Computed values

DFT (LDA) run on Y5Ni2Te (Fmmm), iodine substitutional on tellurium (ITe), 1 in 4 finished: DOS within ~0.4 eV of EF = 1.045 states/eV per atom
DFT (LDA) run on LaGaOSe2 (Pca2_1), neutral lithium interstitial defect (Li_i), 40-atom cell, from the pure elements (remark: doubtful: it includes the strain energy of another functional's geometry) finished: energy of formation = -0.69 eV
DFT (r2SCAN) run on Ni2ZrGe2 (100) (P4/nmm), 7.6 Å film finished: mean nearest-neighbor separation = 2.395 angstrom, film thickness t from the outermost nuclear positions = 6.443 angstrom, smallest interatomic separation = 2.267 angstrom
DFT-PBEsol run on SrScCuTe3 (P21/m), neutral Te-on-Cu antisite, 24-atom cell, from the pure elements finished: energy of formation = 1.13 eV
hybrid DFT (HSE06) run on Cu2ZnSnS3Se (P1), arsenic substitutional on sulfur (AsS) (site 2 of 3), 1 in 12 finished: calculated widest DOS gap near the Fermi level EF = 0.820 eV
SCAN+rVV10 run on NbMoAl6 (C2/m) finished: net magnetization = 0.08 Bohr magnetons per atom
hybrid DFT (HSE06) run on nickel(II) molybdate (Cmcm) finished: cell volume per atom = 12.8 Å3/atom
DFT (r2SCAN) run on Cr9Ru4 (R-3m), platinum substitutional on ruthenium (PtRu) (16-fold site), 1 in 16 finished: unit-cell parameter a = 4.637 angstrom, lattice parameter c = 25.43 angstrom, doped-site bond distance d_avg, averaged over the 16 nearest neighbours = 2.766 angstrom, relative change in volume per atom = 0.146 %
BEEF-vdW run on RuIrCo2Zn12 (Fmm2) finished: DOS within ~0.4 eV of EF = 0.444 states/eV per atom
HSEsol run on Co5GaB2 (Immm) (remark: doubtful: it relaxed to a cell whose proportions differ from the given one's by over 8%) finished: calculated VBM–CBM gap = 0.00 eV
HISS run on SnSi4Ge5 (R3m), neutral germanium vacancy defect (VGe) (site 2 of 5), 30-atom cell finished: DOS within ~0.4 eV of EF = 0.151 states/eV per atom
optB86b-vdW run on Mg2RuPt9 (P4/mmm), iridium substitutional on platinum (IrPt) (site 3 of 4), 1 in 18 finished: DOS within ~0.4 eV of EF = 0.967 states/eV per atom
DFT-PBEsol run on YNpH4 (P4/mmm) finished: density = 7.958 g/cc, mean nearest-neighbor separation = 2.231 angstrom, average distance from Np to its 8 nearest neighbors = 2.245 angstrom, average distance from Y to its 8 nearest neighbors = 2.228 angstrom
SevenNet-l3i5 (machine-learned potential) run on RbKCdO2 (I4mm) (remark: without LO-TO splitting) finished: highest-frequency Γ mode without LO–TO splitting = 603 cm⁻¹
PET-OMat-S (machine-learned potential) run on Rb2SrCdAs2 (P-4m2), neutral rubidium vacancy defect (VRb), 24-atom cell, from the pure elements finished: energy of formation = 1.45 eV
SevenNet-l3i5 (machine-learned potential) run on K3BiAs6Se12 (P-3), neutral Se vacancy (4-fold site), 44-atom cell, from the pure elements finished: energy of formation = 0.91 eV